With r2SCAN, we obtain for Mg2CoSi2 [No. 12] a Co-3d N(EF) per eV per Co atom of 0.66 and a Si-3p N(EF) per eV per Si atom of 0.30.